Calculated properties

compound & system & theory & strain along the (0001) plane normal [%] \\
\hline
2H-TaS$_2$ & biaxially strained by -0.5% in the (0001) plane & r²SCAN+D3(BJ) & 0.132 \\